Computed values

Task: estimate the GW (G₀W₀@PBEsol) result for wurtzite AlSb [P6<sub>3</sub>mc] ((11-20) biaxial strain, ε = -0.5%).
Answer: calculated bandgap energy 1.5 eV
Measurements on unstrained AlSb (zincblende, F-43m) find a band gap of 1.65 eV.